Simulation summary

compound	space group	method	ΔHf [eV per atom]
WSi₂N₄	P6₃/mmc	r2SCAN+rVV10	-1.17
LaRu₂Si₂	I4/mmm	r²SCAN	-0.94
CaCO₃·H₂O	Cmcm	r2SCAN+rVV10	-1.90
ZrTaO₃F₃	Pnma	r²SCAN	-3.59
BaBi₇V₈O₃₂	P1	r²SCAN	-2.17
Co₂MnN₃	R3m	r²SCAN	-0.07
LaIrO₃	Pnma	r2SCANh	-2.28
NdGaGe₂O₇	P2₁/c	r²SCAN	-2.37
Li₃₁MnO₈SeCl₁₅	Cm	r²SCAN	-1.97
Rb₂SrB₃CN₂	C2	r2SCAN+rVV10	-0.70
Sc₅Ni₃	P6₃/mcm	r²SCAN	-0.31
Mg₂ReN₃	C2/c	r²SCAN	-0.64
Na₃C₂₆(BH₄)₂	P3	r2SCAN+rVV10	-0.12
LaFe4Sb12	Im-3	r²SCAN	-0.14
Li₂SrCu₂N₂	P4/mbm	r²SCAN	-0.42
Zr3N4	R3m	GGA-PBEsol	-1.60